When BaTiO3 in P4mm (tetragonal perovskite structure, in shear on (010) along [100], other stresses relaxed) is calculated with r2SCAN meta-GGA (remark: in r2SCAN the structure is unstable, or nearly so, even before it's strained; past the peak, where the crystal may have given way), the length of the most stretched Ba–O bond at 23.2% shear strain is 3.126 angstrom.
When the Hf_Co defect at a site 1.9 Å under the (0001) surface of ferromagnetically ordered Co is calculated with RPBE on rescaled rev-vdW-DF2 geometries (remark: the same calculation in rev-vdW-DF2 missed its lab check on pure metals), the reaction energy for substituting Hf for Co, consuming solid Hf and forming ferromagnetic solid Co is -0.01 eV and the segregation energy relative to the equivalent site 4.0 Å below the surface (negative if this site is favored) is -0.07 eV.
When 1L-GeS in the SnS-type phase (in a form with the cell's two metals shifted opposite ways, on the polar form's lattice) is calculated with r2SCAN meta-GGA (remark: not checked against measurements), the total energy with respect to the polar structure is 251.57 meV per 4-atom cell.
We ran harmonic transition-state theory on optB88-vdW//rev-vdW-DF2 on decomposition of adsorbed CHCN to adsorbed CH and adsorbed CN on the Mo(110) surface (remark: the same calculation in rev-vdW-DF2 missed its lab check on barriers) and found that its log10 of the forward rate constant in s⁻¹ at 200 °C is 9.0, its log10 of the forward rate constant in s⁻¹ at 300 °C is 9.8, its log10 of the forward rate constant in s⁻¹ at 400 °C is 10.3 and its log10(k<sub>rev</sub>/s⁻¹) at 300 °C, per site at unit coverages is 0.7.
When the gas-phase reaction RuCp(allyl)(CO) + H2 → RuCpH(CO) + propene is calculated with r²SCAN-D4//PBE0-D3(BJ) (remark: not checked against measurements; oxidative addition wasn't searched), the enthalpy of activation, ΔH‡, at T = 298 K for a single step, with separated reactants as the zero of enthalpy is 170.7 kJ mol⁻¹.
We ran CCSD(T)//ωB97X-D3(BJ) on the gas-phase dissociative electron attachment e⁻ + TiCpCl2 → TiCpCl + Cl⁻ (remark: not checked against measurements) and found that its 0 K thermochemical threshold energy is 1.03 eV.
We ran LAK on r²SCAN geometries on an In atom (bonded to 6 O; to 5 O without the defect; 3.20 Å from the defect) at interstitial H (charge -1; as H on metal; nearest metals Zn at 1.7 Å, Zn at 1.8 Å, In at 2.4 Å, In at 3.2 Å and Ga at 3.2 Å) in amorphous In-Ga-Zn oxide (In:Ga:Zn = 4:2:3) (remark: such values missed their lab check, which had only other elements; a learned potential made the glass; usually not the lowest form at this charge; includes a lasting rearrangement of the glass) and found that its ¹¹⁵In quadrupole coupling C_Q (eQV_zz/h) is -218 MHz.
We ran HSE06 (relaxed in HSE06) + transition-state theory with r²SCAN prefactors on hydrogen interstitial defect in amorphous In-Ga-Zn oxide of metal composition In:Ga:Zn = 2:3:1 (independent structural model 3 with 174 atoms) (remark: a learned potential made the glass; the activation energy is too high, to judge by measurements) and found that its lg(D / cm² s⁻¹) at 100 °C, Fermi level at E<sub>C</sub>, with trapping at charge -1 is -16.9, its lg(D / cm² s⁻¹) at 200 °C, Fermi level at E<sub>C</sub>, with trapping at charge -1 is -13.8, its lg(D / cm² s⁻¹) at 300 °C, Fermi level at E<sub>C</sub>, with trapping at charge -1 is -11.7 and its lg(D / cm² s⁻¹) at 400 °C, Fermi level at E<sub>C</sub>, with trapping at charge -1 is -10.2.
We ran r2SCAN meta-GGA on a vacancy on the Al sublattice in PdAl in P2<sub>1</sub>3, no. 198 (remark: this method missed its lab check on diffusion in compounds) and found that its activation energy for migration is 1.02 eV and its sum of defect formation energy and migration barrier, stoichiometric crystal at 300 °C is 2.81 eV.
When one additional La atom in an amorphous SiO<sub>2</sub> network carrying one OH group per six Si atoms (q = +3, midgap Fermi level, mean over the most stable site in each supercell) is calculated with PBEsol on r²SCAN geometries (remark: not checked against measurements; the glass is a bond-switching model), the dissolution energy relative to bulk La is -0.75 eV and the solution energy relative to a free La atom is -5.50 eV.
When CH4 adsorbed on Si-terminated MnP-type RhSi(011) (axes b < a < c) is calculated with rev-vdW-DF2, the ΔE<sub>ZPE</sub>,ads is 0.02 eV, the net Bader charge of the adsorbate is -0.03 e, the work function shift on adsorption at 1 adsorbate per 1.58 nm² is -0.03 eV and the top harmonic vibrational frequency of the adsorbed species is 3050 1/cm.
We ran ωB97M-V//ωB97X-D3(BJ) on the gas-phase dissociation InF2I⁻ → InFI⁻ + F (remark: not checked against measurements) and found that its dissociation energy D_0 is 3.59 eV.
When an In atom (bonded to 6 O; 3.85 Å from the defect) at an O vacancy holding two H (charge 0; as two H on metals; the missing O was bonded to 3 In; nearest metals In at 2.1 Å, In at 2.1 Å, In at 2.1 Å, Ga at 3.2 Å and Zn at 3.7 Å) in non-crystalline In–Ga–Zn oxide with [In]:[Ga]:[Zn] = 1:2:1 is calculated with r2SCAN meta-GGA (remark: not checked against measurements; a learned potential made the glass; with the core hole its sign may differ), the In 1s BE shift (initial state only) vs. mean In BE of the defect-free film is 0.23 eV and the defect-induced initial-state shift in the In 1s binding energy of the same atom is 0.18 eV.
We ran ωB97M-V/SMD//B3LYP-D4 on the second intermediate in the aqueous cleavage of the Si-Si bond of Si(OH)-Si under the dimer of a nine-atom cage cut from Si(100) and capped with H (a cluster model of silicon) by OH⁻ (3 further explicit waters, etchant at 1 mol/L, associative path; at this point: with the bond broken and a new group on the center) and found that its IAO atomic charge at the Si centre is 1.11 e and its intrinsic atomic orbital (IAO) charge of the departing silicon is -0.32 e.
When Ti on Si's site next to interstitial H in beta-Si3N4 in P63/m (charge +1, C1 symmetry, atom: the defect's H, with 1 N and 1 Ti as neighbours) is calculated with r2SCAN meta-GGA, the single-atom spring constant k<sub>max</sub> along the stiffest direction with all other atoms clamped is 21.9 eV/Å², the middle eigenvalue of the on-site force-constant matrix with all other atoms held fixed is 6.77 eV/Å², the minimum principal value of the onsite force-constant tensor Φ<sub>ii</sub> (all other atoms clamped) is 5.21 eV/Å² and the harmonic zero-point energy difference (H minus D) is 88 meV.
When 1-hexene adsorbed on amorphous SiO<sub>2</sub> with 4.1 OH/nm² (supercell area of 1.45 nm²) is calculated with optB88-vdW//r²SCAN+rVV10 (remark: not checked against measurements; one patch of a glass that a learned potential made; the slab has a lower form), the adsorption energy of the intact molecule, negative when bound is -0.98 eV.